First-principles data

At the HSEsol level, a 2D sheet of ordered ScSbS₁.₅Te₁.₅ (remark: doubtful) shows an electron affinity of 4.1 eV.
At the DFT (LDA) level, a 2D sheet of InScTe₃ (remark: doubtful) shows an electron affinity of 5.0 eV.
According to HSEsol, a sheet of SnPt3S8 has an electron affinity of 4.6 eV.
According to DFT (PBEsol), a 2D sheet of AlS has an electron affinity of 4.2 eV.
According to DFT (PBE), a 2D sheet of ordered InSe₀.₅S₀.₅ (remark: doubtful) has an electron affinity of 4.9 eV.
According to DFT (PBE), a 2D sheet of GeSb₂SeTe₃ (+2.4% in-plane uniaxial strain perpendicular to the shortest lattice vector) (remark: doubtful) has an electron affinity of 5.4 eV.
According to DFT (PBE), a 2D sheet of MoSSe (remark: doubtful) has an electron affinity of 4.3 eV.
At the DFT (LDA) level, a 2D sheet of TiPt₂S₂Se₄ (uniaxially strained by +2% along a shortest lattice vector, transverse dimensions unchanged) (remark: doubtful) shows an electron affinity of 5.3 eV.
At the HSE06@PBE level, a sheet of CdCl2 shows an electron affinity of 3.7 eV.
At the DFT (PBEsol) level, a 2D sheet of WSSe (in-plane strain: +1.6%, biaxial) (remark: doubtful) shows an electron affinity of 4.2 eV.
At the WC level, a sheet of Nb2MoS5Se (remark: doubtful) shows an electron affinity of 5.9 eV.
At the r2SCAN+rVV10 level, a sheet of In4Te2SeS (+0.75% uniaxial strain along a shortest lattice vector) (remark: doubtful) shows an electron affinity of 4.3 eV.
At the DFT (PBE) level, a 2D sheet of ordered ZrNCl₀.₅Br₀.₅ (remark: doubtful) shows an electron affinity of 4.5 eV.
At the PBEsol+SOC level, a sheet of VReS2Se2 (on the lattice of MoReS2Se2) (remark: doubtful) shows an electron affinity of 4.8 eV.
According to DFT (PBEsol), a sheet of GeBi2Te4 has an electron affinity of 4.2 eV.
At the DFT (r2SCAN) level, a 2D sheet of Bi₂Te₃ shows an electron affinity of 4.2 eV.
At the hybrid DFT (HSE06) level, a sheet of Ti2N2FBr (+1% biaxial strain in its plane) (remark: doubtful) shows an electron affinity of 5.6 eV.
According to HSE06@PBE, a 2D sheet of ZnGeCl₆ has an electron affinity of 4.7 eV.
At the MS2 level, a 2D sheet of CrCl₃ (in-plane strain: -1.5%, biaxial) shows an electron affinity of 4.3 eV.
According to DFT (r2SCAN), a 2D sheet of MgIn₂Se₄ has an electron affinity of 4.3 eV.
At the HSEsol level, a sheet of ZrTiSe4 (+2% biaxial strain in its plane) shows an electron affinity of 5.3 eV.
At the DFT (LDA) level, a 2D sheet of PtSSe (in-plane strain: +2.4%, biaxial) (remark: doubtful) shows an electron affinity of 4.9 eV.
According to DFT (r2SCAN), a 2D sheet of HfSeTe has an electron affinity of 4.7 eV.
According to PBEsol+D3(BJ), a sheet of Al2SeS has an electron affinity of 4.0 eV.